First-principles data

1. adsorbed HCOOH → adsorbed HCOO + adsorbed H on Ir(111) bearing 2.5 Me-amd ligands per nm², 1.61 nm² cell, Me-amd: N,N'-dimethylacetamidinate: r2SCAN+rVV10//rev-vdW-DF2 (remark: the same calculation in rev-vdW-DF2 missed its lab check on clean surfaces' barriers; the barrier may be too high, as the path starts above the reactants' lowest state; any barrier to entering the layer is left out) energy of the transition state relative to the gas-phase reactant -0.65 eV
2. MoO$_{2}$F$_{2}$(a) → MoOF$_{2}$(a) + O(a) on the Mo(110) surface with a preadsorbed aluminum density of 14.3 atoms/nm², 1.12 nm² of surface per periodic cell: optB88-vdW//rev-vdW-DF2 (remark: the same calculation in rev-vdW-DF2 missed its lab check on clean surfaces' barriers) energy of the transition state relative to the gas-phase reactant -3.09 eV